First-principles data

compound; symmetry; case; functional; remark; result
cubic BaAgSn(001); P213; 7.3 Å thick layer; HISS; doubtful: it includes the strain energy of another functional's geometry; γ_surf 0.39 J m-2
Rb3FeO3; C2/m; Cd substituting for Fe, 1 in 4; HSE06; -; "calculated largest eigenvalue gap in the neighborhood of the Fermi level 1.704 eV; calculated gap between the highest occupied and lowest unoccupied levels 1.704 eV; M_tot per cell 4 μB; highest spin moment of any atom 3.855 μB"
tetragonal Ag4SiO4(001); P42/n; 4.6 Å thick layer; PBEsol; -; γ_surf 0.60 J m-2
TiNiAg; I4mm; (110) surface, 6.7 Å film; LDA; -; workfunction 4.37 eV
tetragonal Ta5Mo4Ni(110); P4/mmm; 9.0 Å thick layer; r²SCAN; -; γ_surf 2.74 J m-2
tetragonal Al3GaP2As2; I4/mmm; -; GFN1-xTB (tight binding); -; B0 85 GPa
rhombohedral Pd3B2; R-3c; -; r²SCAN; -; B0 192 GPa
rhombohedral Al15GeC8O8; R-3m; -; HSE06; -; "calculated largest eigenvalue gap in the neighborhood of the Fermi level 1.284 eV; calculated gap between the highest occupied and lowest unoccupied levels 0.000 eV"
alpha-NbPd3; -; Sn-for-Pd substitution (Sn_Pd) (site 1 of 2), substitution level 1/27; HSE06; -; substitution energy E_sub 0.17 eV
tetragonal MoNi4Pd2Zn; P-4m2; -; r²SCAN; -; calculated band gap Eg 0.00 eV
trigonal NaTi2Cl6; P-31m; neutral O interstitial defect (O_i), simulation box of 27 atoms; PBEsol; -; M_tot per cell 7 μB
tetragonal Ti2MoAl5; P4/mmm; neutral Ti antisite on the Al site (Ti_Al) (next to 8 Al and 4 Mo), simulation box of 32 atoms; HSE06; -; density of states within about 0.4 eV of the Fermi energy 0.398 states/eV per atom